DFT results

manganese cobalt boride MnCo3B4 in #25
functional: DFT (r2SCAN)
modulus of rigidity (G): 162 GPa
Young's modulus E: 402 GPa

chalcopyrite magnesium germanium arsenide
functional: hybrid DFT (HSE06)
calculated minimum direct energy gap: 1.57 eV

BaAlO4B in #19
functional: DD-r2SCANH with spin-orbit coupling
calculated bandgap: 7.99 eV

ThFeI5Br in #1
functional: r2SCAN+U+rVV10
calculated density: 5.50 g/cc
decomposition energy (negative if stable): 84 meV per atom

lanthanum iron oxide La4Fe3O12 in #5
functional: r2SCAN+U
remark: the magnetic order is undecided
net magnetization: 0.11 μ_B/atom

barium platinum fluoride Ba3Pt3F16 in #2
functional: DFT (r2SCAN)
formation energy per atom: -2.67 eV per atom

LiNbO3-type manganese titanate
functional: r2SCAN+rVV10, at 0 K, by one route
spontaneous electric polarisation (P_s): 95.6 μC/cm2

potassium barium gold antimonide KBaAu2Sb2 in #164
functional: r2SCAN+rVV10
modulus of rigidity (G): 21 GPa
Young's modulus E: 54 GPa

FeSbSe in #31
functional: DFT (r2SCAN)
formation energy per atom: -0.15 eV per atom

LiK2As3Te3O18 in #143
functional: r2SCAN+rVV10
formation energy per atom: -1.43 eV per atom

Co2BS4 in #227
functional: DFT (PBE)
V/N: 13.5 Å³/atom

ZrNbZn6 in Fm-3m
functional: DFT (r2SCAN)
formation energy per atom: -0.23 eV per atom